First-principles data

Q: What does HSE06 give for MgZn5Se4Te2 (#157)?
A: The formation energy is -0.86 eV per atom.